Compound, System, Method, Remark, Ground-state Bader charge of I [e], "I Bader charge (core-hole state, incl. hole charge) [e]", Increase in the adsorbate's Bader electron population with the core hole (an overestimate of the charge transfer)
"hydroxylated monoclinic HfO2(-111), with 2.3 terminal OH and 2.3 bridging OH per nm²", "I atom (bonded to Si, and to Hf of the surface) of intact adsorbed SiI4, coverage 0.76 per nm²", r2SCAN on r2SCAN+rVV10 geometries, "partly dissociated, with a bond stretched by over 18%; at best metastable, as a reacted form is lower", -0.51, 0.08, 0.16
bare Co(0001), "I atom (bonded to 3 Co of the surface) of reacted HI (split into I (on Co) and H (on Co)), coverage 1.19 per nm²", r2SCAN on r2SCAN+rVV10 geometries, other products may be lower, -0.29, 0.03, 0.68
pristine NiSi(010) in the Pnma setting with b as the smallest lattice parameter, "I atom (bonded to H, and to Ni of the surface) of intact adsorbed HI, adsorbate coverage of 0.89 per nm²", r2SCAN on r2SCAN+rVV10 geometries, "the thin slab distorts; the surface is metastable, as it has a lower form; at best metastable, as a reacted form is lower", 0.11, 0.34, 0.74
bare (100)-oriented germanium surface with asymmetric dimers in a primitive (2×2) pattern, "I atom (in I2Si; bonded to Si, and to Ge of the surface; one of 2 alike) of reacted SiI4 (split into I2Si (on Ge) and 2 × I (on Ge)), adsorbate coverage of 0.78 per nm²", r2SCAN on r2SCAN+rVV10 geometries, other products may be lower, -0.33, 0.12, 0.39